GGA-PBEsol gives As segregated to the Σ3(110) twist grain boundary of bcc Mo (one segregated atom for every 0.84 nm² of boundary) (remark: the same calculation in r2SCAN missed its lab check) a lowest segregation energy, referenced to a substitutional site in bulk Mo (negative values favour segregation) of -0.29 eV.